## K3PaSn2S6 [C2/m], self-trapped electron
r2SCAN+rVV10 results
self-trapping energy E_ST: 0.40 eV
level depth from the CBM (E_CBM − E): 0.82 eV
lattice distortion energy: 0.42 eV

## AgIn2SbTe2 [Cmc2_1], self-trapped electron
r2SCAN+rVV10 results
remark: no self-trapped carrier was found
self-trapping energy E_ST: 0.00 eV

## Zn3Mo2O9 [P2_1/m], self-trapped electron
r2SCAN results
self-trapping energy E_ST: 0.79 eV
level depth from the CBM (E_CBM − E): 1.78 eV
lattice distortion energy: 0.99 eV
hopping barrier: 0.29 eV

## ScSiTe3 [P-31m], self-trapped hole
r2SCAN+rVV10 results
remark: no self-trapped carrier was found
self-trapping energy E_ST: 0.00 eV

## K3Zn2F7 [I4/mmm], self-trapped electron
r2SCAN results
remark: no self-trapped carrier was found
self-trapping energy E_ST: 0.00 eV

## chalcopyrite zinc silicon diphosphide [I-42d], self-trapped electron
r2SCAN results
remark: no self-trapped carrier was found
self-trapping energy E_ST: 0.00 eV

## GaAl7O12 [R-3], self-trapped electron
r2SCAN results
self-trapping energy E_ST: 0.56 eV
level depth from the CBM (E_CBM − E): 2.49 eV
lattice distortion energy: 1.93 eV

## Ti2Ir2BiAs [Pm], self-trapped hole
r2SCAN results
remark: no self-trapped carrier was found
self-trapping energy E_ST: 0.00 eV

## Ag2GeTe2S [Cmc2_1], self-trapped hole
r2SCAN+rVV10 results
remark: no self-trapped carrier was found
self-trapping energy E_ST: 0.00 eV

## C14H8Cu2N6O [C2/c], self-trapped electron
r2SCAN+rVV10 results
remark: no self-trapped carrier was found
self-trapping energy E_ST: 0.00 eV

## lithium metatantalate (LiTaO3) [Pnma], self-trapped electron
r2SCAN results
remark: no self-trapped carrier was found
self-trapping energy E_ST: 0.00 eV

## hexagonal antiperovskite Ba3SbN [P63/mmc], self-trapped electron
r2SCAN+rVV10 results
remark: no self-trapped carrier was found
self-trapping energy E_ST: 0.00 eV